Relaxed structures from a DFT study of Hf on Si's site next to interstitial K in SiO2 (P3221)

They can include metastable forms and reference structures, such as a clean host or a free molecule. Learned potentials proposed many of the starting structures, and made any amorphous part.

A periodic cell (HfKO96Si47, charge +1), relaxed in HSE06:
145
Lattice="-12.4556 4.3147 0 -2.4911 -12.9442 0 7.4733 4.3147 10.9336" pbc="T T T"
Si -6.127 -10.694 0.001
Si -8.659 -6.414 0.035
Si -13.337 -6.105 0.078
Si -11.21 -2.069 0.094
O -12.516 2.443 0.214
O -4.58 -10.521 0.469
O -6.914 2.439 0.64
O -7.232 -6.106 0.711
O -2.273 -6.07 0.708
O -4.802 -1.805 0.692
O -9.799 -1.779 0.8
O -12.046 -5.766 0.941
O -2.092 -10.951 1.041
O -2.394 -2.772 0.976
O -7.29 -2.516 1.039
O -9.397 1.669 0.954
O -4.75 -6.818 1.089
O -9.688 -6.897 1.186
O -12.285 -2.537 1.202
O -4.499 1.897 1.316
Hf -11.201 1.857 1.562
Si -3.578 -10.833 1.709
Si -6.16 -6.56 1.825
Si -3.719 -2.305 1.771
Si -8.649 -2.215 1.837
Si -1.283 -6.625 1.856
Si -5.992 2.086 1.915
Si -11.036 -6.509 1.974
O -1.482 0.658 2.286
O -1.814 -8.029 2.436
O -6.626 -7.921 2.545
O 0.644 -4.021 2.467
O -11.697 -7.85 2.564
O -9.049 -3.568 2.609
O -4.228 -3.581 2.587
O -6.477 0.731 2.644
O -3.381 -1.096 2.772
O -3.663 -9.739 2.881
O 1.418 -1.079 2.867
O -8.452 -1.008 2.882
O -6.037 -5.421 2.958
O -6.03 3.295 2.99
O -1.258 -5.621 3.123
O -10.776 -5.468 3.163
Si -2.422 0.006 3.439
Si -2.722 -8.644 3.619
Si -10.165 4.342 3.631
Si -7.53 -8.586 3.701
Si -0.27 -4.485 3.7
Si -5.131 -4.316 3.692
Si -7.528 0.047 3.666
Si -9.902 -4.269 3.775
O -3.331 1.14 4.122
O 1.212 1.06 4.237
O -1.121 -3.252 4.292
O -8.488 1.178 4.299
O -3.616 -7.534 4.371
O -10.877 -3.18 4.448
O -6.094 -3.243 4.408
O -8.362 -7.456 4.5
O -1.475 -0.669 4.549
O -1.785 -9.355 4.717
O -4.169 -4.999 4.791
O -6.735 -0.724 4.844
O -4.093 3.589 4.754
O -9.25 3.659 4.779
O 0.709 -5.029 4.854
O -8.923 -4.893 4.893
Si -1.13 -2.024 5.342
Si -3.644 2.154 5.331
Si 1.189 2.201 5.368
Si -8.675 2.303 5.443
Si -3.659 -6.358 5.486
Si 1.334 -6.335 5.533
Si -6.247 -2.098 5.528
Si -8.561 -6.294 5.605
O 2.704 2.325 5.882
O -2.196 -6.124 6.128
O 0.298 -1.867 6.061
O -7.251 2.606 6.144
O -4.837 1.517 6.214
O -2.328 2.391 6.219
O -4.836 -1.838 6.251
O -9.734 -1.619 6.259
O -7.214 -6.033 6.454
O -2.244 -2.286 6.466
O -7.323 -2.608 6.632
O 2.76 -2.562 6.57
O 0.212 1.781 6.579
O -7.256 6.229 6.619
O 0.313 -6.86 6.653
O -4.685 -6.751 6.677
Si -6.109 1.971 7.092
Si 3.677 2.056 7.124
Si 1.315 -2.297 7.236
Si -1.15 -6.602 7.265
Si -8.724 -2.239 7.335
Si -3.625 -2.156 7.255
Si -1.204 2.03 7.308
Si -6.043 -6.442 7.48
O -1.589 -8.036 7.844
O -6.707 0.69 7.87
O 3.281 0.733 7.947
O 3.082 -7.892 8.016
O -3.854 -3.578 7.986
O 0.798 -3.634 7.979
O -1.61 0.704 8.117
O -5.61 3.075 8.144
O 3.491 3.374 8.054
O 1.422 -1.106 8.319
O -1.082 3.253 8.35
O -4.004 5.194 8.294
O -1.049 -5.466 8.415
O -3.565 -1.007 8.382
O -5.818 -5.208 8.542
O 4.059 -5.537 8.552
Si 1.973 -8.676 8.932
Si 2.36 -0.017 9.042
Si -0.041 4.296 8.99
Si -0.113 -4.344 9.108
Si -7.498 0.016 9.096
Si -5.036 4.235 9.073
Si -4.709 -4.194 9.182
Si -2.61 0.02 9.176
O -6.311 5.078 9.599
O -0.837 5.54 9.612
O -1.042 -3.254 9.847
O 3.992 -3.25 9.833
O 1.424 1.055 9.79
O 1.24 -7.597 9.864
O -3.554 1.119 9.888
O 5.268 3.231 9.89
K -7.751 -3.883 9.997
O -5.488 -3 9.975
O 3.313 -0.733 10.13
O 0.837 3.591 10.14
O 0.854 -5.034 10.209
O -6.413 -0.55 10.16
O -3.822 -4.946 10.277
O -1.74 -0.753 10.286
O -4.239 3.629 10.345
Si 5.952 1.968 10.638
Si -0.857 6.562 10.847
Si 3.797 -2.056 10.906
Si 1.274 2.231 10.878

A periodic cell (HfKO96Si47, charge +1), relaxed in DD-r2SCAN (41.7% exact exchange):
145
Lattice="-12.2604 4.2471 0 -2.4521 -12.7414 0 7.3562 4.2471 10.7833" pbc="T T T"
Si -6.041 -10.493 0.008
Si -8.524 -6.277 0.038
Si -13.14 -5.974 0.078
Si -11.039 -2.007 0.098
O -12.299 2.406 0.168
O -4.498 -10.333 0.451
O -4.692 -1.778 0.635
O -6.771 2.412 0.594
O -7.087 -6.001 0.673
O -2.215 -5.961 0.658
O -9.616 -1.741 0.757
O -11.834 -5.653 0.901
O -2.316 -2.712 1.022
O -9.201 1.623 0.998
O -2.046 -10.773 1.061
O -4.645 -6.71 1.129
O -7.139 -2.478 1.08
O -9.51 -6.773 1.203
O -12.074 -2.493 1.216
O -4.411 1.868 1.326
Hf -11.026 1.787 1.53
Si -3.532 -10.672 1.695
Si -6.071 -6.476 1.813
Si -1.275 -6.525 1.826
Si -3.672 -2.283 1.755
Si -8.52 -2.206 1.823
Si -10.877 -6.419 1.948
Si -5.906 2.035 1.888
O -1.503 0.619 2.224
O -1.828 -7.922 2.368
O 0.611 -4.011 2.43
O -11.563 -7.758 2.476
O -6.569 -7.835 2.482
O -8.966 -3.562 2.533
O -4.219 -3.565 2.51
O -6.42 0.681 2.568
O -3.387 -1.103 2.788
O -3.64 -9.616 2.881
O 1.34 -1.101 2.856
O -8.364 -1.046 2.907
O -5.993 -5.378 2.974
O -5.983 3.207 2.982
O -1.293 -5.547 3.1
O -10.666 -5.419 3.165
Si -2.436 0.021 3.395
Si -2.715 -8.496 3.571
Si -5.101 -4.243 3.65
Si -7.45 0.045 3.623
Si -10.053 4.271 3.569
Si -7.47 -8.443 3.657
Si -0.321 -4.406 3.657
Si -9.814 -4.197 3.724
O -3.33 1.179 4.024
O 1.154 1.081 4.148
O -1.148 -3.145 4.188
O -8.398 1.189 4.215
O -3.597 -7.372 4.285
O -10.778 -3.08 4.338
O -6.049 -3.149 4.321
O -8.294 -7.288 4.399
O -1.504 -0.597 4.533
O -1.777 -9.161 4.679
O -9.135 3.638 4.727
O -4.09 3.58 4.742
O -4.137 -4.871 4.764
O 0.62 -4.909 4.844
O -6.649 -0.661 4.82
O -8.851 -4.761 4.869
Si -1.115 -1.958 5.267
Si -3.589 2.154 5.259
Si 1.173 2.194 5.29
Si -3.607 -6.229 5.416
Si -8.542 2.295 5.367
Si -8.447 -6.16 5.53
Si 1.286 -6.211 5.459
Si -6.152 -2.037 5.463
O 2.689 2.293 5.763
O 0.328 -1.827 5.93
O -2.139 -6.019 6.021
O -7.104 2.568 6.022
O -4.725 -1.815 6.134
O -9.566 -1.593 6.129
O -2.243 2.383 6.078
O -4.716 1.488 6.183
O -7.077 -5.916 6.318
O -2.162 -2.252 6.429
O 2.744 -2.502 6.518
O 0.247 1.768 6.523
O 0.328 -6.758 6.608
O -4.589 -6.642 6.618
O -7.187 -2.554 6.585
O -7.126 6.14 6.579
Si -6.02 1.91 7.001
Si 3.605 2.003 7.028
Si 1.286 -2.271 7.133
Si -1.142 -6.511 7.177
Si -8.607 -2.216 7.232
Si -3.559 -2.146 7.167
Si -1.183 1.99 7.203
Si -5.96 -6.345 7.376
O -1.609 -7.934 7.724
O -6.655 0.629 7.719
O 0.748 -3.609 7.83
O 3.185 0.675 7.803
O 2.988 -7.796 7.871
O -3.81 -3.568 7.861
O -1.633 0.66 7.952
O 3.374 3.283 7.978
O -5.576 2.967 8.107
O -4 5.087 8.136
O 1.342 -1.12 8.244
O -1.074 -5.404 8.338
O -3.542 -1.035 8.317
O -1.105 3.17 8.281
O 3.927 -5.469 8.465
O -5.765 -5.143 8.455
Si 1.888 -8.537 8.811
Si 2.262 -0.007 8.922
Si -0.093 4.242 8.882
Si -0.151 -4.263 8.986
Si -7.443 0.024 8.967
Si -5.007 4.166 8.962
Si -4.668 -4.123 9.068
Si -2.604 0.03 9.052
O -6.272 5.011 9.46
O -0.881 5.5 9.454
O 1.339 1.101 9.606
O 1.183 -7.428 9.706
O -1.067 -3.15 9.678
O 3.872 -3.142 9.656
O -3.534 1.15 9.718
O -5.432 -2.904 9.802
O 5.138 3.206 9.793
K -7.676 -3.775 9.863
O 3.191 -0.665 10.049
O 0.807 -4.901 10.107
O -6.374 -0.494 10.051
O 0.769 3.595 10.062
O -3.814 -4.834 10.198
O -1.731 -0.679 10.185
O -4.199 3.629 10.248
Si 5.845 1.954 10.503
Si 1.243 2.227 10.734
Si -0.846 6.479 10.71
Si 3.719 -1.99 10.763

A periodic cell (HfKO96Si47, charge +1), relaxed in r2SCAN:
145
Lattice="-12.2978 4.2601 0 -2.4596 -12.7802 0 7.3787 4.2601 10.8319" pbc="T T T"
Si -6.06 -10.51 0.01
Si -8.536 -6.275 0.029
Si -13.18 -5.987 0.071
Si -11.056 -2.003 0.084
O -12.309 2.433 0.168
O -4.497 -10.356 0.442
O -2.192 -5.972 0.631
O -4.676 -1.777 0.623
O -6.773 2.427 0.576
O -7.075 -6.008 0.652
O -9.607 -1.738 0.725
O -11.851 -5.656 0.88
O -9.209 1.617 1.041
O -2.035 -10.831 1.077
O -2.285 -2.716 1.078
O -7.126 -2.509 1.119
O -9.512 -6.792 1.216
O -4.629 -6.745 1.162
O -12.077 -2.511 1.228
O -4.409 1.863 1.347
Hf -11.051 1.792 1.548
Si -3.539 -10.718 1.708
Si -6.083 -6.51 1.824
Si -1.262 -6.548 1.823
Si -3.68 -2.299 1.78
Si -8.54 -2.232 1.83
Si -10.907 -6.449 1.944
Si -5.926 2.026 1.895
O -1.523 0.597 2.228
O -1.822 -7.963 2.357
O -11.598 -7.815 2.445
O 0.643 -4.045 2.438
O -6.599 -7.891 2.471
O -9.014 -3.612 2.511
O -4.239 -3.612 2.502
O -6.448 0.648 2.554
O -3.436 -1.121 2.849
O -3.655 -9.66 2.913
O 1.318 -1.117 2.899
O -6.036 -5.42 3.016
O -8.414 -1.081 2.95
O -6.028 3.195 3.014
O -1.306 -5.563 3.112
O -10.736 -5.46 3.196
Si -2.466 0.026 3.426
Si -2.719 -8.516 3.583
Si -7.486 0.037 3.64
Si -10.084 4.288 3.58
Si -7.514 -8.47 3.671
Si -0.322 -4.41 3.669
Si -5.132 -4.262 3.671
Si -9.876 -4.213 3.731
O -3.372 1.207 4.034
O 1.159 1.115 4.144
O -1.16 -3.124 4.172
O -8.447 1.2 4.214
O -3.624 -7.377 4.276
O -10.855 -3.072 4.317
O -6.095 -3.144 4.319
O -8.358 -7.292 4.387
O -1.521 -0.562 4.592
O -1.767 -9.15 4.72
O -4.158 -4.861 4.814
O -4.119 3.624 4.795
O -9.149 3.676 4.757
O 0.606 -4.896 4.895
O -8.907 -4.747 4.907
O -6.666 -0.637 4.863
Si -1.105 -1.952 5.29
Si -3.59 2.185 5.295
Si 1.199 2.222 5.313
Si -3.616 -6.245 5.439
Si -8.555 2.31 5.387
Si -8.477 -6.167 5.546
Si 1.282 -6.226 5.476
Si -6.162 -2.036 5.489
O 2.736 2.318 5.773
O 0.364 -1.816 5.931
O -2.128 -6.032 6.034
O -7.09 2.58 6.021
O -4.705 -1.821 6.135
O -9.577 -1.601 6.122
O -2.203 2.429 6.072
O -7.073 -5.914 6.3
O -4.683 1.497 6.269
O -2.127 -2.289 6.483
O -7.183 -2.57 6.64
O 2.785 -2.505 6.57
O 0.288 1.772 6.57
O -7.12 6.149 6.641
O 0.346 -6.798 6.653
O -4.585 -6.694 6.658
Si -6.035 1.903 7.044
Si 3.626 1.996 7.067
Si -1.144 -6.541 7.214
Si 1.3 -2.282 7.164
Si -3.552 -2.176 7.198
Si -1.17 1.992 7.227
Si -8.635 -2.234 7.256
Si -5.982 -6.38 7.392
O -6.687 0.59 7.724
O -1.623 -7.978 7.758
O 0.757 -3.646 7.839
O 3.195 0.639 7.817
O 2.99 -7.847 7.886
O -3.815 -3.623 7.873
O -1.641 0.63 7.937
O 3.359 3.266 8.048
O -4.045 5.07 8.125
O -5.657 2.948 8.203
O 1.319 -1.138 8.308
O -1.123 3.153 8.35
O -1.091 -5.43 8.394
O -3.558 -1.069 8.373
O 3.901 -5.496 8.515
O -5.801 -5.18 8.499
Si 1.878 -8.562 8.859
Si -0.109 4.252 8.938
Si -0.155 -4.268 9.023
Si -7.489 0.023 9
Si 2.255 -0.005 8.966
Si -5.049 4.179 9.012
Si -4.69 -4.146 9.101
Si -2.612 0.032 9.077
O -6.316 5.048 9.511
O -0.923 5.524 9.49
O 1.321 1.13 9.625
O 1.157 -7.422 9.726
O -1.086 -3.131 9.69
O 3.853 -3.13 9.669
O -3.555 1.174 9.722
O -5.455 -2.894 9.808
K -7.701 -3.773 9.889
O 5.139 3.246 9.888
O 3.189 -0.635 10.128
O -6.414 -0.473 10.112
O 0.81 -4.876 10.178
O -1.719 -0.638 10.242
O 0.761 3.636 10.15
O -3.84 -4.833 10.271
O -4.205 3.67 10.306
Si 5.872 1.979 10.578
Si 3.735 -1.987 10.812
Si 1.254 2.243 10.792
Si -0.854 6.501 10.767
